First-principles data

| Compound | Case | Theory | Remark | Overall reaction energy per atom removed [eV] |
|---|---|---|---|---|
| F-covered monoclinic HfO2(-111), 18.3 F atoms/nm² | reaction Hf* + 4 F* + H2(g) → Hf vacancy + HfHF3(g) + HF(g) at a top Hf atom (originally bonded to 6 F; already out on the surface, 6.3 Å from its lattice site), reconstructed surface, 1.31 nm² cell | RPBE//r2SCAN+rVV10 | r2SCAN+rVV10 missed its lab check on which materials etch; the surface has many rebuilt forms, and lower ones may exist; the surface is metastable, as it has a lower form | 2.89 |